{"formula": "monoclinic Ni-Ga compound NiGa", "sg": "C2/m", "xc": "r2SCAN meta-GGA", "spectral extent of optical hyperbolicity [eV]": 0.00, "average interband dielectric loss factor ε″ over the 800–2500 nm band": 34}
{"formula": "hexagonal Y-Ni-Cu compound YNiCu", "sg": "P6̄m2", "xc": "r2SCAN meta-GGA", "spectral extent of optical hyperbolicity [eV]": 0.00, "average interband dielectric loss factor ε″ over the 800–2500 nm band": 36}
{"formula": "Y3Mg3Pd2Pt", "sg": "P-62m", "xc": "r2SCAN meta-GGA", "spectral extent of optical hyperbolicity [eV]": 0.00, "average interband dielectric loss factor ε″ over the 800–2500 nm band": 41}
{"formula": "tetragonal Mg-Cu-Ga compound Mg₄CuGa₅", "sg": "I4", "xc": "r2SCAN meta-GGA", "spectral extent of optical hyperbolicity [eV]": 0.00, "average interband dielectric loss factor ε″ over the 800–2500 nm band": 45}
{"formula": "hexagonal scandium zirconium rhodium telluride Sc₃Zr₃RhTe₂", "sg": "P6̄2m", "xc": "r2SCAN meta-GGA", "spectral extent of optical hyperbolicity [eV]": 0.00, "average interband dielectric loss factor ε″ over the 800–2500 nm band": 36}
{"formula": "monoclinic Ti-Ta-Nb compound TiTa₂Nb₆", "sg": "C2/m", "xc": "r2SCAN meta-GGA", "spectral extent of optical hyperbolicity [eV]": 0.00, "average interband dielectric loss factor ε″ over the 800–2500 nm band": 43}
{"formula": "monoclinic Ni-Zn-Ga compound Ni₄Zn₃Ga₂", "sg": "C2/m", "xc": "r2SCAN meta-GGA", "spectral extent of optical hyperbolicity [eV]": 0.00, "average interband dielectric loss factor ε″ over the 800–2500 nm band": 25}
{"formula": "tetragonal lanthanum rhodium gallium germanide LaRhGa₄Ge₂", "sg": "P4/mmm", "xc": "r2SCAN meta-GGA", "spectral extent of optical hyperbolicity [eV]": 0.00, "average interband dielectric loss factor ε″ over the 800–2500 nm band": 45}
{"formula": "tetragonal Sc-Rh-Al compound Sc₅RhAl₄", "sg": "P4/mmm", "xc": "r2SCAN meta-GGA", "spectral extent of optical hyperbolicity [eV]": 0.00, "average interband dielectric loss factor ε″ over the 800–2500 nm band": 20}
{"formula": "Sr2Zn5Ga3", "sg": "P-4m2", "xc": "r2SCAN meta-GGA", "spectral extent of optical hyperbolicity [eV]": 0.00, "average interband dielectric loss factor ε″ over the 800–2500 nm band": 32}
{"formula": "AgCu2GaTe4", "sg": "I-42m", "xc": "r2SCAN+rVV10", "spectral extent of optical hyperbolicity [eV]": 0.00, "average interband dielectric loss factor ε″ over the 800–2500 nm band": 13}
{"formula": "orthorhombic Ba-Au-Bi compound Ba₂Au₃Bi", "sg": "Fmmm", "xc": "r2SCAN meta-GGA", "spectral extent of optical hyperbolicity [eV]": 0.07, "average interband dielectric loss factor ε″ over the 800–2500 nm band": 19}